Within HSE, Mo on Si's site in 3C-SiC (F-43m) (3C polytype, charge 0, spin 1, about Td symmetry, nucleus: Mo with 4 C at 2.03 Å, part of the defect and with the most spin) is found to have a N↑ − N↓ in the atom's Voronoi cell of 1.574 electrons, an atomic s spin population ρ_s (PAW sphere) of 0.009 electrons, a p-projected spin magnetization within the atom's PAW sphere of -0.007 electrons and a N_d↑ − N_d↓ in the atom's PAW sphere of 1.369 electrons.
Within r²SCAN on HSE06 geometries, the W-Y pair (W_{Hf}–Y_{Hf}) in monoclinic HfO2 (P2_1/c, no. 14) (charge 0, spin 1/2, about C1 symmetry, nucleus: O with 1 W at 1.93 Å and 2 Hf at 2.16 to 2.17 Å, 1.93 Å from the atom with the most spin) is found to have a N↑ − N↓ in the atom's Voronoi cell of 0.029 electrons.
Hf on Zr's site next to N on O's site in monoclinic ZrO2 (P21/c) (charge +2, spin 1/2, on the O site with 3 Zr at a mean 2.09 Å, about C1 symmetry, nucleus: Hf with 6 O at 2.06 to 2.25 Å and 1 N at 2.24 Å, part of the defect, 2.24 Å from the atom with the most spin) was studied in r²SCAN on HSE06 geometries, where its N↑ − N↓ in the atom's Voronoi cell equals -0.006 electrons.
Within r²SCAN on HSE06 geometries, the Sn-Ni pair (Sn_{Si}–Ni_{i}) in Si (charge +1, spin 1/2, about Cs symmetry, nucleus: Si with 4 Si at 2.36 Å, 5.9 Å from the atom with the most spin, mean of 2 alike) (remark: sensitive to the k-mesh) is found to have a N↑ − N↓ in the atom's Voronoi cell of 0.016 electrons.
Within HSE, the N-Zn pair (N_{O}–Zn_{Sn}) in rutile SnO2 (P4_2/mnm, no. 136) (charge -2, spin 1/2, about C2v symmetry, nucleus: Sn with 6 O at 2.02 to 2.07 Å, 4.72 Å from the atom with the most spin) is found to have a N↑ − N↓ in the atom's Voronoi cell of -0.001 electrons, an atomic s spin population ρ_s (PAW sphere) of -0.001 electrons and a p-projected spin magnetization within the atom's PAW sphere of -0.001 electrons.